Computed values

At the DFT-r2SCAN level, the Si5C6(01-11) surface (R-3c) shows a surface energy σ of 2.76 J m⁻². According to DFT-r2SCAN, the MoTc2Ge(102) surface (P4_2/mmc) has a surface energy σ of 2.00 J m⁻². At the DFT-r2SCAN level, the CoNiSi4(201) surface (P4/mmm) (no spin) shows a surface energy σ of 1.71 J m⁻². At the DFT-r2SCAN level, the BaSr2(AsO4)2(01-15) surface (R-3m) shows a surface energy σ of 0.68 J m⁻².